| Formula | Space group | System | Method | Remark | Result |
|---|---|---|---|---|---|
| (11-20)-oriented CuPt-type Ga2AsSb surface | - | 6.4 Å film | PBE | - | mean distance to the nearest neighbour 2.540 Å; distance between the film's outermost nuclei 4.936 Å; shortest distance between two atoms 2.471 Å |
| tetragonal SnZr3La2K2O12 | No. 107 | - | r2SCAN+D3(BJ)-ATM | - | volume 13.8 Å³/atom |
| (010)-oriented orthorhombic TaGeSi surface | No. 43 | 6.5 Å film | PBE | doubtful: it includes the strain energy of another functional's geometry | surface energy 1.85 J/m2 |
| orthorhombic ZnCd3Te2Se2 | No. 35 | - | MACE-MPA-0+D3(BJ) (machine-learned potential) | - | bulk modulus 46 GPa |
| trigonal WSSe | No. 156 | Cl_Se defect (site 2 of 4), 1 in 12 | PBE+D3(BJ) | doubtful | substitution energy 0.99 eV |
| orthorhombic Cu4CaLi | No. 65 | under +0.5% of biaxial strain in the (100) plane ({11-20} on the underlying hexagonal axes) | PBE | doubtful | lattice constant a 5.015 Å |
| (110)-oriented cubic magnesia surface | No. 225 | 13.4 Å film | PBEsol | - | mean distance to the nearest neighbour 2.059 Å; distance between the film's outermost nuclei 11.83 Å; shortest distance between two atoms 2.006 Å |
| YScInN3 | P3m1 | (11-20) surface, 6.7 Å film | HSE06 | - | calculated smallest direct gap 1.798 eV |